According to PBEsol, LiGeP (space group P63mc) has a V/N of 18.3 Å³ per atom.
According to PBE+U, GdAu3Pb6 (space group Cmcm) has an a of 9.798 Å, a length of lattice vector b of 30.14 Å and a length of lattice vector c of 3.884 Å.
According to HSE06+D3(BJ), C6H8N2O2 (space group P21/c) (+2.4% biaxial strain in (001), no Poisson relaxation) has a CBM effective mass of 2.63 m_0.
According to r2SCAN, SnMg5Se4Te2 (space group P3m1) has a formation enthalpy of -1.09 eV per atom.
At the LDA level, Co4RhAl5 (space group P4/mmm) (remark: doubtful) shows a density of electronic states g(E) within roughly 0.2 eV on either side of the Fermi level of 0.461 states/eV per atom.
According to PBEsol+U+SOC, CuAl3P2S2 (space group P-4m2) (remark: doubtful) has a CBM effective mass of 0.45 m_0.
According to LDA, Ti2Cl3Br3 (space group Amm2) (+3% biaxial strain in (010), no Poisson relaxation) (remark: doubtful: the gap is so narrow that the bands may be crossed or inverted) has a theoretical bandgap of 0.12 eV.
At the rVV10 level, C22H15F2O6P (space group P1) shows a Voigt–Reuss–Hill shear modulus of 4.41 GPa, an E_VRH of 11.71 GPa and a VRH Poisson's ratio of 0.328.
According to HSE06, Ga2AlAs2P (space group Imm2) has a theoretical minimum direct band gap of 2.247 eV.
According to HSE06, Hf3Cu (space group P4/mmm) has a theoretical bandgap of 0.00 eV.
At the LDA level, Pt5Ni (space group P4/mmm) (spins alternating (100) planes) shows a theoretical bandgap of 0.00 eV.
According to PBEsol, Pb2ZrO4 (space group I4/mmm) has a lowest Γ-point phonon frequency excluding acoustic modes (imaginary reported as negative) of -107.3 1/cm, an orientationally averaged electronic relative permittivity εr,∞ of 7.394 and a n∞ (orientational average) of 2.719.